Computed values

| compound | symmetry | case | theory | remark | result |
|---|---|---|---|---|---|
| the reaction AlH3(N(CH3)3)* → AlH3* + N(CH3)3* on Mo(110) precovered with 2.9 (CH3)3CN per nm² | - | 1.75 nm² cell | rev-vdW-DF2 | this method missed its lab check on clean surfaces' barriers; it may split as it lands; only an estimate, as no saddle converged | activation barrier from the adsorbed reactant 1.23 eV |
| F-transfer step from adsorbed Al(CH3)2F to the Rh(100) surface, Al(CH3)2F* → Al(CH3)2* + F* | - | - | harmonic transition-state theory on r2SCAN+rVV10//rev-vdW-DF2 | the same calculation in rev-vdW-DF2 missed its lab check on barriers; only an estimate, as no saddle converged; a reactant or product has no intact minimum | log10 of the backward rate constant in s⁻¹ (300 °C, per site at unit coverages) 7.9 |
| polar orthorhombic (Pca21) Hf0.5Zr0.5O2 | - | (011) film at -1% biaxial strain, one quasi-random Hf16Zr16O64 cell, lowest unconstrained path found for polarization reversal in 32 formula units | HSE06 on r2SCAN+rVV10 geometries | not checked against measurements | switching barrier 35.5 meV per formula unit |
| Mo3 Si1 | Pm-3n | Mo-site Ti, rich limits set by the pure elements or spontaneous vacancies, ignoring other compounds | DFT-r2SCAN | not checked against measurements | solution energy (Mo-rich, Ti from bulk Ti) -0.94 eV; solution energy (Si-rich, Ti from bulk Ti) -1.38 eV |
| amorphous In-Ga-Zn-O (In:Ga:Zn = 2:1:1) | - | O atom (bonded to 2 In and 1 Zn; 3.94 Å from the defect) at an O vacancy (charge +2; the missing O was bonded to 2 In and 1 Ga; nearest metals In at 2.0 Å, In at 2.3 Å, Ga at 2.5 Å, In at 3.1 Å and In at 3.4 Å) | DFT-r2SCAN | such values missed their lab check; a learned potential made the glass; includes a lasting rearrangement of the glass | quadrupole coupling C_Q of ¹⁷O 4.16 MHz; field-gradient asymmetry η 0.50 |
| monoclinic ZrO2 | P21/c | F on O's site next to Ga on Zr's site, charge +1, spin 1/2, on the O site with 3 Zr at a mean 2.09 Å, about C1 symmetry, nucleus: O with 3 Zr at 2.03 to 2.18 Å, 2.91 Å from the atom with the most spin | DFT-HSE06 | a lower, rearranged state exists | principal ¹⁷O hyperfine value (smallest in size) 0.03 MHz; principal ¹⁷O hyperfine value (middle in size) 0.31 MHz; principal ¹⁷O hyperfine value (largest in size) -13.4 MHz; core-polarization part of the isotropic ¹⁷O hyperfine coupling 3.68 MHz |
| α-cristobalite SiO2(101) surface with 4.9 single silanol groups per nm² | - | band of the Ru-O stretch of OH bonded to Ru (mixed with the skeletal bend at C bonded to O and Ru; skeletal bend at Ru bonded to two C and three O; one mode per cell) at the reacting site after the step O-Ru(C5H5)(CO)2* + H2O → O-Ru(OH)(CO)2* + CpH (earlier: RuCpEt(CO)2 binds at O-H and loses Et as C2H6), 1.6 nm² cell | r2SCAN+rVV10 | the product may have lower forms; less sure, as it couples to atoms that were held | share of the named motion in the band 54 % |
| monoclinic HfO2 | P21/c | Lu on Hf's site next to Lu on Hf's site, net spin 1 μB at charge -1 and 0 μB at charge -2, in a metastable form at charge -1 | DD-r2SCAN | one charge is never the lowest (negative U); the pair isn't bound at some charges | transition level above valence band (-1/-2) 1.17 eV; transition level below conduction band (-1/-2) 5.41 eV |
| a-GeSe2 | - | reaction Ge-Se + H2O → Ge-OH + H-Se of one molecule with one Ge-Se bond, at one 2.4 Å bond picked for a low product, with the attacked Ge bonded to 4 Se, and the leaving Se to 1 Se and 1 Ge at an angle of 108° to the bond | rev-vdW-DF2 on r2SCAN+rVV10 geometries | barely checked against measurements; a learned potential made the glass; probably about 0.2 eV too low, to judge by coupled cluster on molecules; a higher saddle may lie on the way | transition-state energy (relative to the free gas and the empty glass) 0.66 eV; activation barrier (from the molecule's lowest state beside the bond) 0.87 eV |
| solid Ga2(C11H23NO3)2(Me)2 (C11H23NO3 has SMILES COCCN(CC(C)(C)[O-])CC(C)(C)[O-]) | - | molecular crystal, space group P-1, 1 formula unit per primitive cell, hypothetical packing copied from the Al analogue | rev-vdW-DF2 | - | shortest intermolecular Ga-C contact 4.30 Å |
| Nb4N3 | I4/mmm | Au migration by the vacancy mechanism, on Nb's site, paired with a vacancy of Nb, rich limits set by the pure elements or spontaneous vacancies, ignoring other compounds | RPBE on r2SCAN geometries | the same calculation in r2SCAN missed its lab check; diffusion in real samples may be far faster | activation energy of diffusion with equilibrium vacancies (Nb-rich) 4.32 eV; activation energy of diffusion with equilibrium vacancies (N-rich) 2.95 eV |
| amorphous Ta40W35Si25 with one W atom replaced by Zn | - | mean over sites | DFT-r2SCAN | not checked against measurements; a learned potential made the glass; only 1 site gave a value; sites were chosen for an easy hop of the host's atom | binding energy to a neighbouring W vacancy (positive if they attract) 0.17 eV; barrier to hop into a neighbouring W vacancy 1.89 eV; activation energy of the vacancy hop relative to W's own (barrier difference less binding) -1.05 eV |
| ScCl3 on the Sc/Si-terminated ScSi(010) surface (c < a < b setting) | - | - | r2SCAN+rVV10//rev-vdW-DF2 | the same calculation in rev-vdW-DF2 missed its lab check on binding energies | harmonic free energy of adsorption at 10 Pa (200 °C) -2.85 eV; harmonic free energy of adsorption at 10 Pa (300 °C) -2.58 eV; harmonic free energy of adsorption at 10 Pa (400 °C) -2.31 eV |
| wurtzite AlN | - | Al-site Ir, charge 0, spin 1, about C3v symmetry, nucleus: Ir with 4 N at 2.06 to 2.07 Å, part of the defect and with the most spin | DFT-HSE06 | transition-metal guests' couplings missed their lab check; much of the isotropic part may be the PAW potential's error; the PAW potential made test molecules' isotropic parts too large; the orbital term is left out, and may be large; the isotropic part lacks core polarization; in a test radical the isotropic part was over 25% off the all-electron value | isotropic ¹⁹³Ir hyperfine coupling a -61.7 MHz |
| Sr and Sn co-doped wurtzite AlN (25% and 25% of cation sites, respectively) | - | stress-free, one quasi-random Al24Sr12Sn12N48 cell, single domain | r2SCAN+rVV10 | the gap is narrow, which makes responses unsure | clamped-ion piezoelectric constant e33 -0.48 C/m²; internal-strain part of the piezoelectric constant e33 1.81 C/m²; clamped-ion elastic constant C33 322 GPa |
| hydroxylated α-Al2O3(0001) surface with 15.3 bridging OH groups per nm² | - | band of the O-H stretch of weakly hydrogen-bonded OH bonded to two Al (the 2nd highest in wavenumber of 3 such; 2 modes per cell) at the reacting site after the step Ru(dmbd)(CO)3 → Ru(dmbd)(CO)2* + CO (dmbd = 2,3-dimethylbutadiene), 1.4 nm² cell | rev-vdW-DF2 | such values missed their lab check in r2SCAN+rVV10; the product may have lower forms | harmonic wavenumber (intensity-weighted mean) 3665 cm-1 |